the reaction Mo(NO)* → Mo* + NO* on Mo(111)
functional: r2SCAN+rVV10//rev-vdW-DF2
remark: the same calculation in rev-vdW-DF2 missed its lab check; only an estimate, as no saddle converged
intrinsic activation energy of the surface step, from the adsorbed reactant: 0.38 eV

dissociation of adsorbed CH3CCH2 into adsorbed CH3CCH and an adsorbed H atom on Al-terminated γ-TiAl(110)
functional: RPBE//rev-vdW-DF2
intrinsic activation energy of the surface step, from the adsorbed reactant: 0.34 eV

decomposition of surface-bound CHCO to surface-bound CHC and oxygen adatom on W(110)
functional: rev-vdW-DF2
remark: this method missed its lab check
intrinsic activation energy of the surface step, from the adsorbed reactant: 0.77 eV

the reaction RuO(acac)* → Ru(acac)* + O* on Ru(0001), acac: acetylacetonate
functional: RPBE//rev-vdW-DF2
remark: the top lies below the separated reactants or products
intrinsic activation energy of the surface step, from the adsorbed reactant: -0.20 eV

SiI3CH2CHCH2(a) → CH2CHCH2(a) + SiI3(a), NiSi(111), Ni/Si termination
functional: rev-vdW-DF2
remark: this method missed its lab check
intrinsic activation energy of the surface step, from the adsorbed reactant: 1.28 eV
E_TS − E(gas-phase reactant): -0.65 eV

bond scission in SiCl2* yielding SiCl* + Cl* on Si-terminated CoSi2(111) after adsorption of an additional 16.1 Si atoms nm⁻², 1.12 nm² cell
functional: r2SCAN+rVV10//rev-vdW-DF2
remark: the same calculation in rev-vdW-DF2 missed its lab check on clean surfaces' barriers
intrinsic activation energy of the surface step, from the adsorbed reactant: 0.56 eV
E_TS − E(separately adsorbed products): 0.92 eV
E_TS − E(gas-phase reactant): -1.56 eV
transition-state energy relative to that on the clean surface, both referenced to the gas phase: 0.38 eV

SiCl3F_ad → SiCl3_ad + F_ad on TiSi2(021) (C49 phase, Si termination, axes b > c > a)
functional: optB88-vdW//rev-vdW-DF2
remark: the same calculation in rev-vdW-DF2 missed its lab check; DFT didn't follow the whole path
intrinsic activation energy of the surface step, from the adsorbed reactant: 0.54 eV
E_TS − E(gas-phase reactant): 0.09 eV

elementary step Ti(NH3)I3* → Ti(NH2)I3* + H* at the N/Ti-terminated (100) surface of TiN
functional: optB88-vdW//rev-vdW-DF2
remark: the same calculation in rev-vdW-DF2 missed its lab check
intrinsic activation energy of the surface step, from the adsorbed reactant: 0.51 eV

elementary step CH3C(CH)CH2* → CH2C(CH)CH2* + H* at the Al/Ir-terminated (110) surface of IrAl
functional: r2SCAN+rVV10//rev-vdW-DF2
remark: the same calculation in rev-vdW-DF2 missed its lab check
intrinsic activation energy of the surface step, from the adsorbed reactant: 0.88 eV

fluorine transfer from adsorbed Al(CH3CH(CH2)CH3)F to the Al/Ni-terminated NiAl(110) surface leaving adsorbed Al(CH3CH(CH2)CH3)
functional: r2SCAN+rVV10//rev-vdW-DF2
remark: the same calculation in rev-vdW-DF2 missed its lab check; the top lies below the separated reactants or products
intrinsic activation energy of the surface step, from the adsorbed reactant: 0.80 eV

the reaction Rh(cyclo[CH2CHCHCHCHCH])(EtCp)* → Rh(EtCp)* + cyclo[CH2CHCHCHCHCH]* on Rh(111)
functional: RPBE//rev-vdW-DF2
remark: an earlier saddle may be higher
intrinsic activation energy of the surface step, from the adsorbed reactant: 0.49 eV

decomposition of surface-bound AlH3 to surface-bound AlH2 and hydrogen adatom on Cu(111)
functional: optB88-vdW//rev-vdW-DF2
remark: the same calculation in rev-vdW-DF2 missed its lab check
intrinsic activation energy of the surface step, from the adsorbed reactant: 0.08 eV
E_TS − E(gas-phase reactant): -1.61 eV

the reaction CHCHCHCHCCHO* → CCHCHCHCCHO* + H* on Ir(211)
functional: optB88-vdW//rev-vdW-DF2
remark: the same calculation in rev-vdW-DF2 missed its lab check
intrinsic activation energy of the surface step, from the adsorbed reactant: 0.96 eV

cleavage of acac* into CH3C(O)CHC(CH2)O* and H* on Al/Sc-terminated Al3Sc(111), acac: acetylacetonate
functional: RPBE//rev-vdW-DF2
intrinsic activation energy of the surface step, from the adsorbed reactant: 1.09 eV

MoO(H2O)N* → MoON* + H2O* on the Mo/N-terminated β-Mo2N(001) surface
functional: rev-vdW-DF2
remark: this method missed its lab check
intrinsic activation energy of the surface step, from the adsorbed reactant: 0.58 eV

the reaction SiF2I2* → SiF2I* + I* on Ni-terminated δ-Ni2Si(100) (axes b < a < c)
functional: RPBE//rev-vdW-DF2
intrinsic activation energy of the surface step, from the adsorbed reactant: 0.34 eV
E_TS − E(gas-phase reactant): -0.10 eV